Computed values

With r2SCAN, we obtain for a (103) slab of ReW2Ti (Immm, #71) a surface energy of 3.58 J/m2.

With r2SCAN, we obtain for a (10-11) slab of InPtY (P-62m, #189) a surface energy of 1.28 J/m2.

With r2SCAN, we obtain for the (310) surface of Ta5W4 (I4/mmm) a surface energy of 3.39 J/m2.

Calculations on a (301) slab of AlKTe2 (I4/mcm, #140) with r2SCAN yield a surface energy of 0.27 J/m2.

With r2SCAN, we obtain for the (211) surface of ZrRh3B (Pm-3m) a surface energy of 2.38 J/m2.

Calculations on the (110) surface of HgGeSe (P21/m) with r2SCAN+rVV10 yield a surface energy of 0.36 J/m2.

Calculations on a (101) slab of BiSnPd2 (Pmmn, #59) with r2SCAN+rVV10 yield a surface energy of 1.05 J/m2.

Calculations on the (011) surface of Tb2TeS2 (Immm) with r2SCAN yield a surface energy of 0.41 J/m2.

Calculations on a (14-50) slab of SnIn6 (R-3, #148) with r2SCAN yield a surface energy of 0.37 J/m2.

Calculations on the (110) surface of AgMg2GaSe4 (I-42m) with r2SCAN yield a surface energy of 0.46 J/m2.

With r2SCAN+rVV10, we obtain for a (001) slab of Bi2Ca2O5 (P-1, #2) a surface energy of 0.78 J/m2.

Calculations on the (10-10) surface of Hf2Pd3Zn (P-3m1) with r2SCAN yield a surface energy of 1.66 J/m2.

Calculations on the (111) surface of SrLaMgTaO6 (Pc) with r2SCAN+rVV10 yield a surface energy of 1.61 J/m2.

Calculations on the (12-38) surface of Fe3Co4Ga (R-3m) with r2SCAN yield a surface energy of 2.77 J/m2.

With r2SCAN+rVV10, we obtain for the (110) surface of Cs2NaBiBr6 (Fm-3m) a surface energy of 0.24 J/m2.

Calculations on the (111) surface of SmYCo4 (F-43m) with r2SCAN yield a surface energy of 1.27 J/m2.

With r2SCAN+rVV10, we obtain for a (02-21) slab of Al4B6O15 (R3, #146) a surface energy of 1.36 J/m2.

With PBEsol, we obtain for a (100) slab of Rh5VMg2B2 (P4/mbm, #127) a surface energy of 2.27 J/m2.

Calculations on a (031) slab of CrVNb (Imma, #74) with r2SCAN yield a surface energy of 2.93 J/m2.

With r2SCAN, we obtain for the (210) surface of KCuMnSe3 (P21/m) a surface energy of 0.32 J/m2.

With r2SCAN, we obtain for the (10-1) surface of Ge7Si25 (P1) a surface energy of 1.45 J/m2.

Calculations on the (0001) surface of Y6WO12 (R-3) with r2SCAN yield a surface energy of 0.89 J/m2.

Calculations on a (112) slab of AuSc3O (Imma, #74) with r2SCAN+rVV10 yield a surface energy of 1.93 J/m2.

With r2SCAN, we obtain for the (10-12) surface of Ni3AlO6 (P-3m1) a surface energy of 0.87 J/m2.